1. wz-Al$_{0.67}$Sc$_{0.33}$N alloyed with As at an anion fraction of 2.08%, fully relaxed, single Al$_{32}$Sc$_{16}$N$_{47}$As SQS: HSE06 longitudinal sound speed along c at open circuit 8.79 km/s
2. wurtzite Al$_{0.67}$Sc$_{0.33}$N with substitutional Zn on 18.8% of cations, charge-compensated by N vacancies on 6.25% of the N sublattice, fully relaxed, single Al$_{23}$Sc$_{16}$Zn$_9$N$_{45}$ SQS: r2SCAN+rVV10 longitudinal sound speed along c at open circuit 7.40 km/s
3. wurtzite AlN with Zn on 25% of the cation sites and Ti on 25% of the cation sites, stress-free, one quasi-random Al24Zn12Ti12N48 cell: r2SCAN+rVV10 longitudinal sound speed along c at open circuit 8.35 km/s
4. wurtzite AlN alloyed with La at 8.33% of the cation sites, (0001) film, in-plane biaxial strain -1%, a single quasi-random Al$_{44}$La$_4$N$_{48}$ configuration: r2SCAN+rVV10 (remark: not checked against measurements) longitudinal sound speed along c at open circuit 9.93 km/s
5. wz-Al$_{0.75}$Sc$_{0.25}$N alloyed with P at an anion fraction of 8.33%, fully relaxed, single Al$_{36}$Sc$_{12}$P$_4$N$_{44}$ SQS: LDA longitudinal sound speed along c at open circuit 9.05 km/s
6. Mg and Si co-doped wurtzite AlN (8.33% and 8.33% of cation sites, respectively), (0001) film, in-plane biaxial strain -1%, a single quasi-random Al$_{40}$Mg$_4$Si$_4$N$_{48}$ configuration: LDA (remark: not checked against measurements) longitudinal sound speed along c at open circuit 10.97 km/s
7. wurtzite AlN with B on 4.17% of the cation sites and Gd on 4.17% of the cation sites, stress-free, one quasi-random Al44B2Gd2N48 cell: r2SCAN+rVV10 longitudinal sound speed along c at open circuit 10.41 km/s
8. wurtzite AlN alloyed with Nd at 33.3% of the cation sites, fully relaxed, single Al$_{32}$Nd$_{16}$N$_{48}$ SQS: r2SCAN longitudinal sound speed along c at open circuit 7.06 km/s
9. wurtzite GaN alloyed with Gd at 33.3% of the cation sites, (0001) film, in-plane biaxial strain -3%, a single quasi-random Ga$_{32}$Gd$_{16}$N$_{48}$ configuration: r2SCAN (remark: not checked against measurements) longitudinal sound speed along c at open circuit 6.15 km/s
10. Mg and Ta co-doped wurtzite AlN (16.7% and 8.33% of cation sites, respectively), (0001) film, in-plane biaxial strain +3%, a single quasi-random Al$_{36}$Mg$_8$Ta$_4$N$_{48}$ configuration: r2SCAN+rVV10 (remark: not checked against measurements) longitudinal sound speed along c at open circuit 8.25 km/s
11. wurtzite GaN doped with Sc (41.7% of all cation sites), with the dopants restricted to alternating c-planes, fully relaxed Ga$_{28}$Sc$_{20}$N$_{48}$ supercell: r2SCAN (remark: not checked against measurements) longitudinal sound speed along c at open circuit 7.21 km/s
12. wurtzite GaN with Yb on 4.17% of the cation sites, stress-free, one quasi-random Ga46Yb2N48 cell: HSE06 (remark: not checked against measurements) longitudinal sound speed along c at open circuit 7.74 km/s
13. Ca and Ti co-doped wurtzite AlN (8.33% and 8.33% of cation sites, respectively), (0001) film, in-plane biaxial strain -1%, a single quasi-random Al$_{40}$Ca$_4$Ti$_4$N$_{48}$ configuration: PBEsol (remark: not checked against measurements) longitudinal sound speed along c at open circuit 9.78 km/s
14. wz-ZnO, (0001) growth plane, -3% biaxial strain: r2SCAN+rVV10 (remark: not checked against measurements) longitudinal sound speed along c at open circuit 7.13 km/s
15. wurtzite AlN with Mg on 8.33% of the cation sites and Hf on 8.33% of the cation sites, (0001) film at -3% biaxial strain, one quasi-random Al40Mg4Hf4N48 cell: LDA (remark: not checked against measurements) longitudinal sound speed along c at open circuit 9.61 km/s
16. Zn and Si co-doped wurtzite AlN (16.7% and 16.7% of cation sites, respectively), (0001) film, in-plane biaxial strain -2%, a single quasi-random Al$_{32}$Zn$_8$Si$_8$N$_{48}$ configuration: PBEsol (remark: not checked against measurements) longitudinal sound speed along c at open circuit 10.43 km/s
17. wurtzite AlN alloyed with Y at 33.3% of the cation sites, (0001) film, in-plane biaxial strain +2%, a single quasi-random Al$_{32}$Y$_{16}$N$_{48}$ configuration: LDA (remark: not checked against measurements) longitudinal sound speed along c at open circuit 7.79 km/s
18. wurtzite GaN with Yb on 33.3% of the cation sites, stress-free, one quasi-random Ga32Yb16N48 cell: r2SCAN (remark: not checked against measurements) longitudinal sound speed along c at open circuit 5.71 km/s
19. Zn and Si co-doped wurtzite AlN (16.7% and 16.7% of cation sites, respectively), fully relaxed, single Al$_{32}$Zn$_8$Si$_8$N$_{48}$ SQS: HSE06 longitudinal sound speed along c at open circuit 10.27 km/s
20. Zn and Hf co-doped wurtzite AlN (16.7% and 16.7% of cation sites, respectively), fully relaxed, single Al$_{32}$Zn$_8$Hf$_8$N$_{48}$ SQS: r2SCAN+rVV10 longitudinal sound speed along c at open circuit 7.56 km/s
21. wurtzite Ga0.75Sc0.25N with In on 8.33% of the cation sites, stress-free, one quasi-random Ga32Sc12In4N48 cell: HSE06 (remark: not checked against measurements) longitudinal sound speed along c at open circuit 7.20 km/s
22. Be and Sn co-doped wurtzite GaN (25% and 25% of cation sites, respectively), fully relaxed, single Ga$_{24}$Be$_{12}$Sn$_{12}$N$_{48}$ SQS: LDA (remark: not checked against measurements) longitudinal sound speed along c at open circuit 7.59 km/s
23. wurtzite ZnO with Be on 4.17% of the cation sites, stress-free, one quasi-random Zn46Be2O48 cell: PBEsol (remark: not checked against measurements) longitudinal sound speed along c at open circuit 6.48 km/s
24. wurtzite-structure AlN with 6.25% cation-site occupancy by hafnium and 2.08% charge-compensating metal-site vacancies, (0001) film, in-plane biaxial strain -1%, a single quasi-random Al$_{44}$Hf$_3$N$_{48}$ configuration: r2SCAN+rVV10 (remark: not checked against measurements) longitudinal sound speed along c at open circuit 9.84 km/s
25. wurtzite-structure Al$_{0.75}$Sc$_{0.25}$N with 6.25% cation-site occupancy by silicon and 2.08% charge-compensating metal-site vacancies, (0001) film, in-plane biaxial strain 0%, a single quasi-random Al$_{32}$Sc$_{12}$Si$_3$N$_{48}$ configuration: LDA (remark: not checked against measurements) longitudinal sound speed along c at open circuit 8.98 km/s
26. wurtzite ZnO with Li on 8.33% of the cation sites and In on 8.33% of the cation sites, stress-free, one quasi-random Zn40Li4In4O48 cell: PBEsol (remark: not checked against measurements; the gap is narrow, which makes responses unsure) longitudinal sound speed along c at open circuit 5.62 km/s
27. wurtzite GaN alloyed with Lu at 8.33% of the cation sites, (0001) film, in-plane biaxial strain +1%, a single quasi-random Ga$_{44}$Lu$_4$N$_{48}$ configuration: LDA (remark: not checked against measurements) longitudinal sound speed along c at open circuit 7.16 km/s
28. wurtzite GaN alloyed with B at 16.7% of the cation sites, (0001) film, in-plane biaxial strain -2%, a single quasi-random Ga$_{40}$B$_8$N$_{48}$ configuration: LDA (remark: not checked against measurements) longitudinal sound speed along c at open circuit 8.36 km/s
29. wurtzite Al$_{0.67}$Sc$_{0.33}$N alloyed with Ga at 8.33% of the cation sites, fully relaxed, single Al$_{28}$Sc$_{16}$Ga$_4$N$_{48}$ SQS: LDA longitudinal sound speed along c at open circuit 8.27 km/s
30. wurtzite GaN alloyed with Sc at 20.8% of the cation sites, fully relaxed, single Ga$_{38}$Sc$_{10}$N$_{48}$ SQS: r2SCAN+rVV10 (remark: not checked against measurements) longitudinal sound speed along c at open circuit 7.51 km/s
31. Sr and Ge co-doped wurtzite AlN (8.33% and 8.33% of cation sites, respectively), fully relaxed, single Al$_{40}$Sr$_4$Ge$_4$N$_{48}$ SQS: LDA longitudinal sound speed along c at open circuit 9.52 km/s
32. Li and Ta co-doped wurtzite AlN (16.7% and 16.7% of cation sites, respectively), fully relaxed, single Al$_{32}$Li$_8$Ta$_8$N$_{48}$ SQS: LDA longitudinal sound speed along c at open circuit 6.09 km/s